DFT results

- ScBiSe2Cl2 (space group Cm): HSE06+D3(BJ) alloy formation enthalpy from the P63mc parent compounds BiSeCl and ScSeCl -30.33 meV per atom